Computed values

Compound & Symmetry & Method & Remark & Mixing energy relative to BiTaO$_4$ and InTaO$_4$ in the P$\bar{1}$ structure [meV atom⁻¹] \\
\hline
Ta$_2$BiInO$_8$ & P$\bar{1}$ & r2SCAN+D3(BJ)-ATM & doubtful: it includes the strain energy of another functional's geometry & 7.293 \\
Ta$_4$BiIn$_3$O$_{16}$ & P1 & r2SCAN & doubtful: the cell and its end members may not have kept one structure & 17.51 \\
Ta$_4$Bi$_3$InO$_{16}$ & P1 & PBEsol & doubtful: the cell and its end members may not have kept one structure & 9.801 \\